Cd₂Ge₂As₃P (space group C2, #5), Sb_Ge, in the growth that favours it most
functional: r2SCAN+rVV10 with HSE06 band edges
formation energy (charge +1, Fermi level at VBM): 0.36 eV
formation energy (charge 0, Fermi level at VBM): 1.18 eV
formation energy (charge -1, Fermi level at VBM): 2.51 eV

delafossite CuScO2 (space group R-3m), C on O's site, in the growth that favours it most
functional: r2SCAN with HSE06 band edges
formation energy (charge +2, Fermi level at VBM): 6.77 eV
formation energy (charge +1, Fermi level at VBM): 7.11 eV
formation energy (charge 0, Fermi level at VBM): 7.46 eV
formation energy (charge -1, Fermi level at VBM): 9.20 eV
formation energy (charge -2, Fermi level at VBM): 11.49 eV

ZnMo₂O₇ (space group P2₁, #4), Mo_Zn, in the growth that favours it most
functional: r2SCAN with HSE06 band edges
formation energy (charge -2, Fermi level at VBM): 12.68 eV

Ca₂TiO₄ (space group Pnma, #62), Li_Ca, site 4a at 0 0 0, in the growth that favours it most
functional: r2SCAN with HSE06 band edges
remark: further charges may be stable
formation energy (charge +1, Fermi level at VBM): 2.59 eV
formation energy (charge 0, Fermi level at VBM): 2.11 eV
formation energy (charge -1, Fermi level at VBM): 3.56 eV

K₃PaSn₂S₆ (space group C2/m, #12), N_S, site 4i at 0.26 0 0.71, in the growth that favours it most
functional: r2SCAN+rVV10 with HSE06 band edges
formation energy (charge +1, Fermi level at VBM): 3.06 eV
formation energy (charge 0, Fermi level at VBM): 2.50 eV
formation energy (charge -1, Fermi level at VBM): 2.52 eV

Sc₃GaTe₆ (space group Cmc2₁, #36), Scᵢ, in the growth that favours it most
functional: r2SCAN+rVV10 with HSE06 band edges
remark: further charges may be stable
formation energy (charge +3, Fermi level at VBM): 1.12 eV
formation energy (charge +2, Fermi level at VBM): 1.23 eV
formation energy (charge +1, Fermi level at VBM): 1.90 eV

alpha-MoO3 (space group Pnma), O vacancy, site 4c at 0.23 0.25 0.03, in equilibrium with the phases into which the crystal would decompose
functional: r2SCAN+rVV10 with HSE06 band edges
remark: further charges may be stable
formation energy (charge +2, Fermi level at VBM): -2.48 eV

IrSiS (space group P2₁/c, #14), F_S, in the growth that favours it most
functional: r2SCAN with HSE06 band edges
remark: further charges may be stable
formation energy (charge +1, Fermi level at VBM): 1.39 eV
formation energy (charge 0, Fermi level at VBM): 2.77 eV
formation energy (charge -1, Fermi level at VBM): 4.38 eV